Compound; Case; Functional; Remark; Result
NH₂/H-terminated Si(100)-(2×1) (one of each per dimer, all NH₂ on one side of the row); etch step (*Si)2(*SiH)Si(NH2) + HF(g) → (*Si)2SiF(NH2) + *SiH2 (HF breaking the Si-Si dimer bond), A_cell = 1.18 nm²; transition-state theory on rev-vdW-DF2//r2SCAN+rVV10; "r2SCAN+rVV10 missed its lab check on barriers; a higher saddle may lie on the way"; "log10 of the rate of crossing the barrier in s⁻¹ (from the gas at 1 Torr, per free site, 250 °C) -3.9; log10 of the rate of crossing the barrier in s⁻¹ (from the gas at 1 Torr, per free site, 600 °C) -0.9; log10 of the rate constant of crossing the barrier in s⁻¹ (from the adsorbed state, 25 °C) -11.4; log10 of the rate constant of crossing the barrier in s⁻¹ (from the adsorbed state, 250 °C) -0.6; log10 of the rate constant of crossing the barrier in s⁻¹ (from the adsorbed state, 600 °C) 5.2"
α-cristobalite SiO₂(101) with 4.9 Q3 silanols (single Si-OH) per nm²; reaction O-H* + BBr3 → O-BBr2* + HBr (first ligand exchange), in-plane supercell area 1.63 nm²; transition-state theory on HSE06-D3(BJ)//r2SCAN+rVV10; r2SCAN+rVV10 missed its lab check on barriers; "log10 of the rate of crossing the barrier in s⁻¹ (from the gas at 1 Torr, per free site, 400 °C) 4.2; log10 of the rate constant of crossing the barrier in s⁻¹ (from the adsorbed state, 100 °C) 8.6; log10 of the rate constant of crossing the barrier in s⁻¹ (from the adsorbed state, 200 °C) 9.4; log10 of the rate constant of crossing the barrier in s⁻¹ (from the adsorbed state, 300 °C) 9.9; log10 of the rate constant of crossing the barrier in s⁻¹ (from the adsorbed state, 400 °C) 10.3"